Simulation summary

Au2CuIn [P4/mmm] by DFT-r2SCAN → density of electronic states g(E) within roughly 0.2 eV on either side of the Fermi level 0.274 states/eV per atom, Fermi-surface average of v_F 12.17 10⁵ m/s, energy relative to the Pmmn phase 28.95 meV per atom
IrF₄ [No. 43], ε_biax = -1% in the (100) plane by DFT-PBEsol → density of electronic states g(E) within roughly 0.2 eV on either side of the Fermi level 0.697 states/eV per atom, spin polarization near E_F -89.19 %, maximum local spin moment 0.657 Bohr magnetons, strain energy 0.791 meV per atom, average in-plane stress (tensile positive) -0.501 GPa
MgLaFe₂Sb₂ [No. 164] by PBEsol+SOC → density of electronic states g(E) within roughly 0.2 eV on either side of the Fermi level 1.164 states/eV per atom, maximum local spin moment 1.805 Bohr magnetons, maximum magnitude of the site-projected orbital moment 0.140 Bohr magnetons
4H hexagonal Ag, uniaxially strained by -3% along [0001], zero transverse strain by AM05 → density of electronic states g(E) within roughly 0.2 eV on either side of the Fermi level 0.275 states/eV per atom, Fermi-surface average of v_F 13.49 10⁵ m/s
Y₃TiSn₂N₂ [No. 156] by rev-vdW-DF2 → density of electronic states g(E) within roughly 0.2 eV on either side of the Fermi level 0.470 states/eV per atom
MnRuFeAl [No. 216] by optPBE-vdW (remark: not the ground state) → density of electronic states g(E) within roughly 0.2 eV on either side of the Fermi level 0.353 states/eV per atom, Fermi-surface average of v_F 2.045 10⁵ m/s, spin polarization near E_F 75.38 %, Hill-averaged shear modulus G_H 115.2 GPa, Young's modulus (Voigt–Reuss–Hill average) 288.1 GPa, elastic stiffness coefficient c11 301.1 GPa
Ti₂Rh₄Ni₂B [No. 139], -1% uniaxial strain parallel to [110] by DFT-HSE06 → density of electronic states g(E) within roughly 0.2 eV on either side of the Fermi level 0.463 states/eV per atom, strain energy 0.741 meV per atom, applied uniaxial stress (σ > 0 for tension) -2.112 GPa
Rb₂NbBr₄I₂ [No. 139] by DFT (LDA) → density of electronic states g(E) within roughly 0.2 eV on either side of the Fermi level 1.048 states/eV per atom
Hf₂CSb [No. 194] by DFT-r2SCAN → density of electronic states g(E) within roughly 0.2 eV on either side of the Fermi level 0.442 states/eV per atom
CoGaAl [No. 131] by r²SCAN+SOC → density of electronic states g(E) within roughly 0.2 eV on either side of the Fermi level 0.463 states/eV per atom
TaPd₆Zn [No. 123], pressurized to 9 GPa by DFT (LDA) (remark: doubtful) → density of electronic states g(E) within roughly 0.2 eV on either side of the Fermi level 0.419 states/eV per atom
RuRhFe₂P₄ [No. 6] by DFT (LDA) → density of electronic states g(E) within roughly 0.2 eV on either side of the Fermi level 0.511 states/eV per atom, maximum local spin moment 0.005 Bohr magnetons